First-principles data

r2SCAN+rVV10 gives Tl$_{2}$Si$_{2}$O$_{7}$ in C2/m a shear modulus of 45 GPa and a Young's modulus of 123 GPa.

r2SCAN+U gives V$_{3}$GaFe$_{2}$O$_{12}$ in Cmcm a shear modulus of 59 GPa and a Young's modulus of 148 GPa.

r2SCAN+rVV10 predicts that Ba2La8Al2Sb2O3 in I4/mmm has a shear modulus of 32 GPa and a Young's modulus of 81 GPa.

r2SCAN+rVV10 predicts that Zn$_{4}$CuLaSr$_{3}$Na$_{2}$Si$_{5}$ in R3m has a shear modulus of 39 GPa and a Young's modulus of 92 GPa.

r²SCAN gives MnKS$_{2}$ in C2/m a shear modulus of 11 GPa and a Young's modulus of 28 GPa.

r2SCAN+rVV10 predicts that Cu$_{2}$RbBr$_{3}$ in Pnma has a shear modulus of 9 GPa and a Young's modulus of 24 GPa.

r2SCAN+rVV10 gives Pd$_{2}$Te$_{3}$S in P2$_{1}$ a shear modulus of 21 GPa and a Young's modulus of 53 GPa.

r²SCAN predicts that Ba$_{4}$Sb$_{6}$O$_{19}$ in Pn$\bar{3}$ has a shear modulus of 47 GPa and a Young's modulus of 124 GPa.

r²SCAN predicts that BiTe in P-3m1 has a shear modulus of 14 GPa and a Young's modulus of 36 GPa.

r²SCAN predicts that Zr$_{4}$HfN$_{4}$ in I4/m has a shear modulus of 123 GPa and a Young's modulus of 312 GPa.

r2SCAN+D4 gives AsTe$_{2}$ in C2 a shear modulus of 8 GPa and a Young's modulus of 20 GPa.

r2SCAN+rVV10 gives K2SrAl4Si4 in I4/mmm a shear modulus of 23 GPa and a Young's modulus of 57 GPa.

r²SCAN gives Zn19Hf3Zr16NbN40 in Cm a shear modulus of 84 GPa and a Young's modulus of 218 GPa.

r²SCAN predicts that Zr$_{3}$Si$_{4}$Se in Pmmn has a shear modulus of 89 GPa and a Young's modulus of 215 GPa.

r²SCAN gives RuNiW$_{2}$ in Pmmn a shear modulus of 124 GPa and a Young's modulus of 328 GPa.

r²SCAN predicts that Gd4SiO4(AsO4)3 in P-4m2 has a shear modulus of 51 GPa and a Young's modulus of 135 GPa.

r2SCAN+rVV10 gives AgY$_{2}$LiTe$_{4}$ in P$\bar{4}$ a shear modulus of 22 GPa and a Young's modulus of 57 GPa.

r²SCAN predicts that TiNb4S4 in Cm has a shear modulus of 74 GPa and a Young's modulus of 187 GPa.

r²SCAN gives ZnNi$_{2}$Si$_{3}$ in R3m a shear modulus of 48 GPa and a Young's modulus of 131 GPa.

r²SCAN gives IrNa$_{2}$O$_{3}$ in C2/m a shear modulus of 54 GPa and a Young's modulus of 139 GPa.

r2SCAN+rVV10 predicts that In3OTe in Pm-3m has a shear modulus of 5 GPa and a Young's modulus of 14 GPa.

r²SCAN gives RhInLi$_{2}$F$_{8}$ in P2$_{1}$2$_{1}$2 a shear modulus of 40 GPa and a Young's modulus of 104 GPa.

r²SCAN gives Zn$_{3}$O$_{3}$H$_{4}$ in Imm2 a shear modulus of 16 GPa and a Young's modulus of 42 GPa.

r2SCAN+U gives Ni$_{16}$Mg$_{15}$CuO$_{32}$ in I4/mmm a shear modulus of 114 GPa and a Young's modulus of 285 GPa.